Calculated properties

amorphous ZrO₂–largely disordered LaNb interface, with 4.5 O/nm² at the interface by r²SCAN (remark: a learned potential made the glass; this method failed its lab check) → effective workfunction Φ_eff 3.429 eV
amorphous Si₀.₇In₀.₃O₁.₈₅/single-layer MoS₂ insulator-semiconductor interface by r2SCAN with hybrid band edges (remark: a learned potential made the glass; this method failed its lab check) → conduction-band offset ΔEc (Si₀.₇In₀.₃O₁.₈₅ minus MoS₂) 0.932 eV, valence-band offset ΔEv (barrier for holes from MoS₂ into Si₀.₇In₀.₃O₁.₈₅) 3.357 eV
Y (0001) bonded to ScN (001) by r2SCAN+rVV10 (remark: this method failed its lab check) → work of separation (WoS) 1.76 J m-2, work of adhesion Wad (at most 2γ_metal) 1.76 J m-2, equilibrium wetting angle θeq 63 °
Fm3̄m SrO (100) grown on F4̄3m AlAs (100) by r2SCAN+rVV10 with HSE06 band edges → valence-band offset (SrO minus AlAs) -2.69 eV, conduction-band offset (SrO minus AlAs) 0.11 eV
amorphous ZrO₂–crystalline Nb₃Pt interface, with 2 O/nm² at the interface by r²SCAN (remark: a learned potential made the glass; this method failed its lab check) → effective workfunction Φ_eff 3.705 eV
GaN (0001) with a RhBi overlayer by r²SCAN → areal energy density of the interface 1.66 J m-2
Si (100) with a Ru₂Si overlayer, with segregated Be by r2SCAN with HSE06 band edges (remark: this method failed its lab check) → barrier height ΦBn 0.70 eV, barrier height ΦBp 0.42 eV
single-layer SnSe on a NiSi₂ (111) electrode by r2SCAN+rVV10 (remark: the sheet didn't stay whole) → unrelaxed separation energy per unit area 0.856 J m-2, interlayer distance 2.603 Å, work function Φ of the contact 4.669 eV, change in E_vac after adding the 2D layer -0.419 eV
TaN on Ge(001) by r2SCAN with HSE06 band edges (remark: this method failed its lab check) → barrier height ΦBn 0.62 eV, barrier height ΦBp 0.03 eV [lab value: TaN on Ge: Schottky barrier for electrons = 0.22 eV (n-type, sputtered nitride with 54.2% N)]
Pt(001) on NaTaO3(010) (orthorhombic perovskite structure) by r2SCAN+rVV10 → interfacial distance 2.25 Å
F4̄3m ZnTe (110) grown on F4̄3m CdSe (110) by r2SCAN+rVV10 with HSE06 band edges → valence-band offset (ZnTe minus CdSe) 0.82 eV, conduction-band offset (ZnTe minus CdSe) 1.47 eV [lab value: the interface of ZnTe with CdSe: valence band offset = 0.7 eV (ZnTe's edge is the higher, derived from conduction offset and gaps), conduction band offset = 1.35 eV (ZnTe's edge is the higher, film)]
Au3In on 3C-SiC(110) by r²SCAN → areal energy density of the interface 1.92 J m-2
Au (001) bonded to V-terminated SrVO₃ (001) by r2SCAN+rVV10 → work of separation (WoS) 1.03 J m-2, work of adhesion Wad (at most 2γ_metal) 1.03 J m-2, equilibrium wetting angle θeq 105 °, interfacial distance 2.62 Å
amorphous Lu1O1.29N0.14 on monolayer MoS2 by r²SCAN (remark: a learned potential made the glass; this method failed its lab check) → gate dielectric density 9.462 g/cm3, high-frequency dielectric constant of the insulator 3.978
film of P6₃/mmc Nb₂AlC (0001) on P6/mmm YGa₂ (101̄1) by r2SCAN+rVV10 → work of interfacial separation 3.57 J m-2, shortest film–substrate distance 2.64 Å, work function of Nb₂AlC minus that of YGa₂ 0.61 eV
I41/amd TiO2(101) on P-3m1 MgCl2(0001) by r2SCAN+rVV10 → work of interfacial separation 0.21 J m-2, shortest film–substrate distance 2.90 Å, potential step due to the interface dipole 0.06 eV